We ran HISS on Sc$_{2}$In$_{3}$N$_{5}$ (11$\bar{2}$0) in R3m (film thickness 7.0 Å) (remark: doubtful: it includes the strain energy of another functional's geometry) and found that its surface energy is 1.7 J m-2.
We ran PBEsol on YTi$_{2}$Rh$_{3}$ (110) in P4/mmm (film thickness 8.7 Å) and found that its surface energy is 1.7 J m-2.
We ran OFR2 on ScAgZn$_{2}$ (110) in Fm$\bar{3}$m (film thickness 18.0 Å) (remark: doubtful: it includes the strain energy of another functional's geometry) and found that its surface energy is 1.3 J m-2.
When Mg$_{2}$ZnSSe$_{2}$ (100) in Cmc2$_{1}$ (film thickness 12.3 Å) is calculated with r2SCAN, the surface energy is 0.5 J m-2.